orthorhombic Ca₃VN₃(100)/trigonal SiO₂(101̄0) interface
functional: r2SCAN+rVV10
shortest interfacial contact distance: 1.69 Å

hexagonal CdS(0001)A/rhombohedral Al₂O₃(0001) interface
functional: r2SCAN+rVV10
shortest interfacial contact distance: 2.26 Å

hexagonal Hf(101̄1)/monoclinic As₂Se₃(010) interface
functional: r2SCAN+rVV10
shortest interfacial contact distance: 2.57 Å
interfacial dipole energy: -0.701 eV

cubic Pt(100)/tetragonal Ba₂ZrS₄(001) interface
functional: r2SCAN+rVV10
shortest interfacial contact distance: 2.26 Å
interfacial dipole energy: 2.77 eV

orthorhombic TaNi₃(010)/tetragonal KGa₃(112) interface
functional: r2SCAN+rVV10
shortest interfacial contact distance: 2.30 Å
interfacial dipole energy: 1.14 eV

trigonal CaMg₂Sb₂(101̄1)/cubic SiC₂N₄(111) interface, lattice match 2
functional: r2SCAN+rVV10
shortest interfacial contact distance: 1.99 Å

cubic Cu(111)/monoclinic Y₂GeO₅(201̄) interface, lattice match 3
functional: r2SCAN+rVV10
shortest interfacial contact distance: 1.96 Å
interfacial dipole energy: 1.26 eV

Fd-3m NdMg2(100) on P63cm GdInO3(10-10)
functional: r2SCAN+rVV10
shortest interfacial contact distance: 1.93 Å
interfacial dipole energy: 0.401 eV

orthorhombic ScGe(010)/cubic CuCl(110) interface
functional: r2SCAN+rVV10
shortest interfacial contact distance: 2.33 Å
interfacial dipole energy: -0.905 eV

cubic Cr(100)/cubic AlP(110) interface
functional: r2SCAN+rVV10
shortest interfacial contact distance: 2.35 Å
interfacial dipole energy: -0.956 eV

Fd-3m LaPt2(110) on Ia-3 La2O3(110)
functional: r2SCAN+rVV10
shortest interfacial contact distance: 2.11 Å
interfacial dipole energy: 2.03 eV

cubic CoGa(110)/tetragonal FePt(001) interface, lattice match 2
functional: r2SCAN+rVV10
shortest interfacial contact distance: 2.31 Å
contact potential difference V_CPD: 0.427 eV

hexagonal MoP(101̄0)/cubic Ca₃SnO(100) interface
functional: r2SCAN+rVV10
shortest interfacial contact distance: 2.91 Å
interfacial dipole energy: 3.33 eV

Pm-3m Ni3Si(100) on Pm-3m SrTiO3(100)
functional: r2SCAN+rVV10
shortest interfacial contact distance: 1.92 Å
interfacial dipole energy: 0.807 eV

cubic Au(100)/hexagonal CuScO₂(112̄0) interface, lattice match 2
functional: r2SCAN+rVV10
shortest interfacial contact distance: 2.51 Å
interfacial dipole energy: 1.29 eV

cubic Nb(110)/tetragonal BaSrTi₂O₆(100) [perovskite (110)] interface
functional: r2SCAN+rVV10
shortest interfacial contact distance: 2.17 Å
interfacial dipole energy: 0.981 eV